Simulation summary

zinc-blende CdTe (space group F-43m), Na on Cd's site next to Na on Cd's site / HSE06 / net spin moment (charge -2): 0 μB
ordered Mg0.5Zn0.5Se (space group Pmn21, #31), N substitutional on Se (NSe), site 2a at 0 0.87 0.24 / r2SCAN+rVV10 with HSE06 band edges (remark: further charges may be stable) / transition level above valence band (0/-1): 0.47 eV / transition level below conduction band (0/-1): 2.51 eV